According to r2SCAN, orthorhombic V3Ge5 (space group Pnna) has a nearest neighbours (V–Ge) of 2.45 Å.
At the r2SCAN+U level, K3La2CeO6 (space group C2/m) shows a nearest neighbours (Ce–O) of 2.43 Å, a nearest neighbours (La–O) of 2.46 Å and a nearest neighbours (K–O) of 2.85 Å.